According to WC, BaAlAu2Zn [I-4m2] (on the lattice of BaMgAu2Zn) has a N(E) within ~0.2 eV of EF of 0.494 states/eV per atom.
At the HSE06 level, WAs2 [C2/m] ((001) biaxial strain, ε∥ = +1%, ε⊥ = 0) shows a N(E) within ~0.2 eV of EF of 0.236 states/eV per atom, an E(ε) − E(0) of 4.136 meV/atom and a mean in-plane stress σ∥ (positive = tensile) of 3.782 GPa.
According to LDA, antiperovskite InCo3N has a N(E) within ~0.2 eV of EF of 0.843 states/eV per atom, a spin polarisation in the vicinity of the Fermi level of -25.80 % and a largest local spin magnetic moment μ_spin of 0.729 μB.
At the r2SCAN+rVV10 level, MoNbN [P4/nmm] shows a N(E) within ~0.2 eV of EF of 0.291 states/eV per atom.